crystal & space group & case & theory & remark & net unpaired spin inside the atomic Voronoi polyhedron [electrons] & l = 0 projected spin population in the atom's PAW sphere [electrons] & integrated p spin density inside the atomic PAW sphere [electrons] & d-orbital spin population in the atom's PAW sphere [electrons] \\
\hline
diamond cubic Si & Fd-3m & Ge interstitial, charge +1, spin 1/2, about C3v symmetry, nucleus: Si with 4 Si at 2.34 to 2.49 Å and 1 Ge at 2.46 Å, 2.46 Å from the atom with the most spin, mean of 3 alike & HSE06 & this charge is never the stable one; probably depends on the cell's size & 0.039 & 0.004 & 0.008 & 0.003 \\